We ran r2SCAN on a neutral zinc monovacancy (V(Zn)) (site 1 of 3) in Zn6Ag6Sr (space group C2/m) (26-atom simulation cell) and found that its mean outward displacement of first-shell atoms from the defect site is -0.001 Å and its largest displacement of a host atom is 0.148 Å. We ran r2SCAN on a neutral magnesium monovacancy (V(Mg)) (5-fold site) in MnMg3N3 (space group Cmcm) (28-atom simulation cell) and found that its mean outward displacement of first-shell atoms from the defect site is 0.121 Å and its largest displacement of a host atom is 0.193 Å. We ran PBEsol on a neutral germanium monovacancy (V(Ge)) (site 2 of 2) in SnGe2Si13 (space group P-42m) (32-atom simulation cell) and found that its mean outward displacement of first-shell atoms from the defect site is -0.148 Å and its largest displacement of a host atom is 0.172 Å. When a neutral oxygen monovacancy (V(O)) (2-fold site) in glaserite-type Ru2NaRb3O8 (42-atom simulation cell) is calculated with r2SCAN, the mean outward displacement of first-shell atoms from the defect site is 0.296 Å and the largest displacement of a host atom is 0.296 Å. We ran r2SCAN on neutral antisite platinum on the iridium sublattice (Pt(Ir)) in In3PtIr2Mg3 (space group P-62m) (27-atom simulation cell) and found that its mean outward displacement of first-shell atoms from the defect site is 0.018 Å and its largest displacement of a host atom is 0.047 Å. We ran r2SCAN on a neutral Cu-on-Si antisite (next to 2 Cu, 4 Hf, 1 Si and 2 Ti) in Hf2TiCu4Si4 (space group C2/m) (33-atom cell) and found that its mean outward displacement of first-shell atoms from the defect site is -0.002 Å and its largest displacement of a host atom is 0.081 Å. When a neutral ruthenium monovacancy (V(Ru)) (site 2 of 2) in Al16Ru7Ti6 (space group Fm-3m) (29-atom simulation cell) is calculated with r2SCAN, the mean outward displacement of first-shell atoms from the defect site is -0.013 Å and the largest displacement of a host atom is 0.577 Å. We ran r2SCAN on neutral antisite zinc on the rhodium sublattice (Zn(Rh)) in Zn2RhIr2Y3Mg (space group Amm2) (36-atom simulation cell) and found that its mean outward displacement of first-shell atoms from the defect site is 0.045 Å and its largest displacement of a host atom is 0.059 Å.